DFT results

Within r2SCANh, MnCd<sub>8</sub>Ge<sub>7</sub>P<sub>16</sub> (I-4) is found to have a ΔE<sub>f</sub> of -0.15 eV/atom.
Ti<sub>2</sub>Zn<sub>2</sub>Al (P4/m) was studied in DFT (r2SCAN), where its ΔE<sub>f</sub> equals -0.29 eV/atom.
Within hybrid DFT (HSE06), cubic perovskite BaSnO<sub>3</sub> is found to have a ΔE<sub>f</sub> of -2.25 eV/atom.
Within DFT (r2SCAN), Hf<sub>4</sub>TiN<sub>5</sub> (C2/m) is found to have a ΔE<sub>f</sub> of -1.89 eV/atom.